First-principles data

When Nb5Mo4Pt [P4/mmm] is calculated with DFT-r2SCAN, the D(EF) is 0.75 per eV per atom.
When YRh5P2 [Immm] is calculated with DFT-r2SCAN, the D(EF) is 0.55 per eV per atom.
When TaV2Co5 [I4/mmm] is calculated with DFT-r2SCAN, the D(EF) is 0.74 per eV per atom.
We ran r2SCAN+rVV10 on Bi5Se8 [F-43m] and found that its D(EF) is 0.60 per eV per atom.
When CaCo2B2 [I4/mmm] is calculated with DFT-r2SCAN, the D(EF) is 0.16 per eV per atom.
When Ba2GaSi [P21/m] is calculated with DFT-r2SCAN, the D(EF) is 0.51 per eV per atom.
When Pt3Cu4 [R-3] is calculated with DFT-r2SCAN, the D(EF) is 0.59 per eV per atom.
We ran DFT-r2SCAN on YZrAg6 [Pmm2] and found that its D(EF) is 0.53 per eV per atom.
We ran DFT-r2SCAN on NiRuAl2 [Fm-3m] and found that its D(EF) is 0.40 per eV per atom.
When Fe6RhPt [P4/mmm] is calculated with DFT-r2SCAN, the D(EF) is 0.47 per eV per atom.
When BaPd3Sb2 [C2/m] is calculated with DFT-r2SCAN, the D(EF) is 0.44 per eV per atom.
When V8Cr [I4/mmm] is calculated with DFT-r2SCAN, the D(EF) is 1.27 per eV per atom.
We ran DFT-r2SCAN on Sr4Mg3 [I4/mmm] and found that its D(EF) is 0.90 per eV per atom.
We ran DFT-r2SCAN on Mg2Rh12B7 [P-6] and found that its D(EF) is 0.38 per eV per atom.
We ran r2SCAN+rVV10 on LaPTe [P21/m] and found that its D(EF) is 0.26 per eV per atom.
When BaSrNbO4 [I4mm] is calculated with DFT-r2SCAN, the D(EF) is 0.25 per eV per atom.